Calculations on a (100) slab of Rb2CuAuCl2Br4 [I4/mmm, no. 139] (14.8 Å film) with HSE06 yield an electron affinity χ of 5.36 eV.